* hafnium mononitride in P63/mmc, No. 194, (10-10) surface plane, 8.1 Å thick film: r²SCAN work function 3.94 eV; vs expt.: HfN (Fm-3m): work function 3.7 eV